Calculated properties

One impact of a neutral 25 eV Ar atom on SiO₂ α-quartz (0001) surface with 9.7 geminal SiOH per square nanometre after addition of 2.8 HF per square nanometre (incident along the normal, on a line that passes 1.49 Å from H 2.4 Å above the top and 1.65 Å from O 1.6 Å above the top, slab at 0 K, at the moment of the greatest force on the projectile) was studied in r2SCAN molecular dynamics (remark: the total energy wasn't well conserved; one trajectory, not a mean), where its projectile's kinetic energy equals 10.06 eV.

The hafnium-gallium pair (Hf_{Al}–Ga_{Al}) in wurtzite aluminum nitride in P6₃mc (most stable geometry for each charge state) was studied in DFT-HSE06 (remark: not checked against measurements), where its (0/+) charge transition level above the VBM equals 4.93 eV, its pressure coefficient of ε(+1/0) − E_V equals 10 meV/GPa and its d(E_C − E_T)/dp, +1/0 level equals 33 meV/GPa.

Within r2SCAN ΔSCF on r2SCAN+rVV10 geometries, an O atom (bonded to H and C, and to La of the surface; donating an H bond to O) of intact adsorbed HCOOH on hydroxylated hexagonal La2O3(0001), with 10.0 OH per nm² (coverage 0.83 per nm²) (remark: its lab check passed, but had no case like this; one of several forms of this termination; the surface is metastable, as it has a lower form; at best metastable, as a reacted form is lower; a bond of the surface opens; a little less sure, as it converged slowly) is found to have an O 1s binding energy (referenced to the vacuum level of the adsorbate-free surface, calibrated to one measured line) of 535.97 eV.

the first saddle point on the reaction path for Zn–Se bond rupture by H₃PO₄ in water-solvated Zn(OH)(H₂O)₂-SeH (cluster model for ZnSe) (3 further explicit waters, etchant at 1 mol/L, a path on which the metal first binds the new group; at this point: Zn-O forms) was studied in ωB97M-V/SMD//B3LYP-D4, where its WBI of the Zn–Se bond to the leaving group equals 0.41, its charge of the central Zn in Knizia's intrinsic atomic orbital scheme equals 1.46 e, its q_IAO(leaving Se) equals -0.78 e and its Wiberg index for the partially formed Zn-O bond equals 0.03.

An In atom (bonded to 5 O; to 6 O without the defect; 3.99 Å from the defect) at an O vacancy holding one H (charge -1; as H on metal; the missing O was bonded to 1 In and 2 Ga; nearest metals Ga at 1.7 Å, In at 2.0 Å, Ga at 3.0 Å, Ga at 3.5 Å and Ga at 3.5 Å) in amorphous indium-gallium oxide (1:1 In:Ga) was studied in HSE06 on r2SCAN geometries (remark: such values missed their lab check, which had only other elements; a learned potential made the glass; it may ionize in a larger cell; metals trap two of the electrons, and in HSE06 such forms are almost never as stable as charge +1; includes a lasting rearrangement of the glass), where its ¹¹⁵In quadrupolar coupling constant C_Q equals 303 MHz.

Aluminum-site yttrium in magnesium aluminate spinel was studied in DD-RSH-CAM, where its Y–O nearest-neighbour bond length for charge +1 equals 2.09 Å, its magnitude of the Y displacement from its lattice site for defect charge +1 equals 0.06 Å, its Y–O nearest-neighbour bond length for charge 0 equals 2.17 Å, its magnitude of the Y displacement from its lattice site for defect charge 0 equals 0.00 Å, its Y–O nearest-neighbour bond length for charge -1 equals 2.18 Å and its magnitude of the Y displacement from its lattice site for defect charge -1 equals 0.18 Å.

Within CCSD(T)//ωB97X-D3(BJ), the gas-phase dissociation PMe2(OiPr) → PMe2 + OiPr (remark: not checked against measurements) is found to have a ΔE_diss(0 K) of 3.74 eV.

a single interstitial Au atom in a-Ta₂N (largest interstitial voids as initial sites, relaxed, arithmetic mean over sites) was studied in DFT-r2SCAN (remark: not checked against measurements; a learned potential made the glass; an estimate, as the glass settled further at some sites), where its formation energy in the Au-rich limit (bulk Au reference) equals 0.60 eV.

A freestanding 0.73-nm-thick (100)-oriented thin film of intermetallic PtAl in P2₁3 (6-atomic-layer slab, both sides Al/Pt-terminated and cleaved 0.92 Å above the next Al/Pt plane, top side covered by an ordered H overlayer (4.2 atoms nm⁻²), at 300 K, current parallel to the less conductive in-plane <100> axis) was studied in RPBE on rescaled r2SCAN geometries (remark: not checked against measurements), where its ballistic conductance per unit width at E − E_F = -0.2 eV equals 3.26 G₀/nm, its ballistic conductance per unit width at E − E_F = -0.1 eV equals 2.94 G₀/nm, its ballistic conductance per unit width at E − E_F = +0.1 eV equals 4.33 G₀/nm and its ballistic conductance per unit width at E − E_F = +0.2 eV equals 4.79 G₀/nm.

a W vacancy near the interface of amorphous Al2O3 on monolayer WSe2 (3.2 Å into the monolayer WSe2 from interface 2, at a site bonded to 6 Se) was studied in HSE06+D3(BJ) (remark: one site in one model), where its M_tot (spin) for charge state +1 equals 3 Bohr magnetons, its minimum selenium–selenium separation across the vacancy in the +1 charge state equals 3.11 Å and its maximum on-site spin moment from Hirshfeld partitioning, on Se, charge state +1 equals 0.41 Bohr magnetons.

a short-circuited TaN(111)/HfO₂(001)/TaN(111) capacitor with Ta-terminated electrodes and monoclinic P21/c HfO₂ (8 cation planes thick, clamped to the polar phase's lattice, twofold axis a along the polar phase's long axis, rock-salt TaN strained to fit the film, abrupt single-domain model) was studied in LDA on r2SCAN+rVV10 geometries (remark: not checked against measurements; an electrode reconstructed in the reference capacitor), where its total energy of the capacitor minus that of its polar-film counterpart equals -21 meV per formula unit and its energy relative to the polar capacitor attributable to the two interfaces plus the field equals 0.24 J/m².

Within LDA on r2SCAN+rVV10 geometries, a free-standing (100) film of 6 cation layers cut from antipolar orthorhombic (Pbca) HfO2 (indexed on a 10.0 × 5.2 × 5.0 Å cell, at -3% biaxial strain, bare) (remark: not checked against measurements; it may have no barrier to the lower form; only metastable) is found to have an absolute vacuum-level difference between the two surfaces of 0.04 eV.